First-principles data

Q: What does HSE06 give for Mg on Al's site next to Mg on Al's site in α-Al2O3 in R-3c (charge -1, spin 1/2, about C1 symmetry, nucleus: Mg with 6 O at 1.95 to 2.06 Å, part of the defect, 2.02 Å from the atom with the most spin) (remark: the isotropic part lacks core polarization)?
A: The principal ²⁵Mg hyperfine value (smallest in size) is 1.18 MHz, the principal ²⁵Mg hyperfine value (middle in size) is 2.24 MHz and the principal ²⁵Mg hyperfine value (largest in size) is 2.26 MHz.

Task: estimate the HSE06 result for Sc on Mg's site next to a vacancy of Mg in MgO in Fm-3m (charge +1, spin 1, about C2v symmetry, nucleus: Mg with 6 O at 2.00 to 2.23 Å, 2.23 Å from the atom with the most spin, mean of 2 alike) (remark: HSE06, which gave the structure, may spread the hole too far; the isotropic part lacks core polarization).
Answer: principal ²⁵Mg hyperfine value (smallest in size) 2.01 MHz, principal ²⁵Mg hyperfine value (middle in size) 3.22 MHz and principal ²⁵Mg hyperfine value (largest in size) 3.22 MHz